TASK on r2SCAN geometries gives Ga-doped 3C-SiC (F-43m, 7.6×10²⁰ cm⁻³, 1.56% of C sites substituted) (periodic array of neutral dopants, at the undoped r2SCAN lattice, no spin-orbit coupling) (remark: not checked against measurements) a change in VBM energy due to doping, with the host atom cores as reference of -0.120 eV, an unfolded weight at the valence band edge Ev of 83 %, a Ga contribution to the valence band maximum of 1.1 %, a valence band edge spin splitting (minority minus majority) of 0.014 eV, a CBM energy of the doped crystal relative to the pristine CBM, after alignment at the host cores of 0.013 eV and a conduction-band-edge spectral weight after doping of 98 %.

HSE06 on r2SCAN geometries predicts that 3C-SiC:Ge (F-43m, [Ge] = 3.0×10²¹ cm⁻³, 6.25% of Si sites) (periodic array of neutral dopants, at the undoped r2SCAN lattice, no spin-orbit coupling) (remark: not checked against measurements) has a change in VBM energy due to doping, with the host atom cores as reference of 0.015 eV, an unfolded weight at the valence band edge Ev of 98 %, a Ge contribution to the valence band maximum of 2.5 %, a CBM energy of the doped crystal relative to the pristine CBM, after alignment at the host cores of 0.038 eV, a conduction-band-edge spectral weight after doping of 99 % and a Ge character at the bottom of the conduction band of 4.8 %.